Within PBE+D3(BJ), In2AlAs3 [I-4m2] is found to have a V/N of 26.7 A^3/atom.